Calculated properties

Q: What does r2SCAN give for Sr2NiGa5Si (Cmcm)?
A: The formation enthalpy is -0.50 eV per atom.

Q: What does r2SCAN give for BaY2Mg2C3 (No. 2)?
A: The magnetization M is 0.00 μ_B/atom.